First-principles data

monoclinic Ga5AlAs5Sb (Cm)
functional: r2SCAN-L
calculated widest DOS gap near the Fermi level EF: 0.727 eV
calculated E_gap (HOMO-LUMO): 0.727 eV

(100)-oriented tetragonal AgCd2AlSe4 surface (I-42m), 9.0 Å film
functional: DFT-LDA
calculated lowest direct band-gap energy E_dir: 1.052 eV